CsBiS$_{2}$ in R$\bar{3}$m; r2SCAN+rVV10; in-plane (ab) electron effective mass: 0.20 m0; electron effective mass along the c axis: 1.7 m0
Nd$_{2}$As$_{4}$O$_{9}$ in P$\bar{1}$; DFT (r2SCAN); electron m* at 27° relative to [11$\bar{1}$]: 1.4 m0; electron m* at 14° relative to [111]: 1.9 m0; electron m* at 18° relative to [1$\bar{1}$0]: 4.6 m0
KCrVCl$_{6}$ in P$\bar{3}$1c; r2SCAN+U+rVV10; in-plane (ab) electron effective mass: 24 m0; electron effective mass along the c axis: 41 m0
orthorhombic Y4AlSbS9 in Aea2; DFT (r2SCAN); electron effective mass along b: 1.5 m0; electron effective mass along the c axis: 2.8 m0; electron effective mass along a: 8.3 m0